Calculated properties

SrPbSn2O6 [R3, no. 146] by optB88-vdW -> volume 15 Å³/atom
Sc2GeSb2Te7 [P-3m1, no. 164], -1% (0001) biaxial strain by r2SCAN+rVV10 -> volume 30 Å³/atom
SrPbHf2O6 [Imm2] by SevenNet-0+D3(BJ) (machine-learned potential) -> shear modulus (Hill average) 78.55 GPa, Young's modulus (Hill average) 203.8 GPa, Poisson's ratio (Hill average) 0.297, longitudinal speed of sound in a polycrystal 5.497 km/s, transverse speed of sound in a polycrystal 2.954 km/s, elastic Debye temperature 409.4 K
In2Ga2AlAs5 [I-4m2, no. 119] by r2SCAN -> lattice constant a 4.128 Å, lattice constant c 29.29 Å, density 5.129 g/cm³, mean distance to the nearest neighbour 2.503 Å